compound  symmetry  case  method  rate at which polar phonons scatter electrons in the pure crystal at 600 K [per ps]  Seebeck coefficient with 10¹⁹ electrons per cm³ at 600 K by AMSET [μV/K]
AgBeAuSiTe4  I-4  temperature: 600, bands: hse06, carriers: electrons, doping: 19  AMSET without the carriers' screening of phonons (r2SCAN's bands fitted to HSE06's, with spin-orbit coupling)  46.6  -284